Crystal  Space group  Case  Method  Remark  Effective mass of electrons [mₑ]
Ag2 Sn1 Te3  Fdd2, no. 43  -  HSE  doubtful: the gap is so narrow that the bands may be inverted  0.04
ordered Ba1.5Sr0.5HfSe4  Pm, no. 6  -  GGA-PBEsol  -  0.60
B1 Ca1 Ga1 O6 Sn1  R3, no. 146  -  r²SCAN  -  0.46
Bi5 S2 Sb1 Te7  Cm, no. 8  -  DFT-LDA  doubtful  0.14
Cd4 O1 Se3  Pmn2_1, no. 31  -  r²SCAN  -  0.08
GaS2  P-1  -  HISS  -  0.42
Cd4ZnTe5  Cm  -  GGA-PBEsol  -  0.06
As1 Ba6 Br4 Cl2 Sb1  I4/mmm, no. 139  -  GGA-PBEsol  -  0.35
Sc2Bi2Sb2Te9  Cm  sheet, 2 layers  r²SCAN+D3(BJ)  -  0.72
HfSnS4  Pmc21  sheet, 1 layer  rVV10  doubtful: the gap is so narrow that the bands may be inverted  0.34
Al1 K1 S1 Se1  C2, no. 5  -  MVS  -  0.34
Br4 Cl1 Cs2 Ge1 I1  I4mm, no. 107  -  DFT-LDA  -  0.32
Bi1 O1 S1  I4/mmm, no. 139  -  r²SCAN  -  0.35
Sn4Ge4Se5Te3  Pm  sheet, 2 layers  TPSS  doubtful: the cells may differ in a second way, such as a distortion that only some of them made, so their differences needn't come from the stated change  1.25
Ba2 Bi1 Li2 Sb1  P-6m2, no. 187  -  GGA-PBEsol  -  0.32
ordered ZnS0.8Te0.2  I-4, no. 82  -  r²SCAN+D3(BJ)  -  0.17
ordered AlTe0.25Se0.25S0.5  Cm, no. 8  -  r²SCAN+D3(BJ)  -  0.46
ordered Cd0.5Mg0.5S0.25Se0.75  Cm, no. 8  -  r²SCAN  -  0.18
Pb6SeS3Te2  C2  -  r²SCAN  doubtful  0.17
Mg1 S1 Se2 Zn2  I-4m2, no. 119  -  DFT-LDA  -  0.14
Al1 Ge1 Te3  P-31m, no. 162  -  vdW-DF-cx  doubtful  0.11
Li1 Na4 O5 Sb1  Cm, no. 8  -  AM05  -  0.38
ordered AlP0.25As0.5Sb0.25  I-42m, no. 121  -  DFT-LDA  -  0.22
Al2 Se1 Sn1  I-42d, no. 122  -  HSE03  -  0.10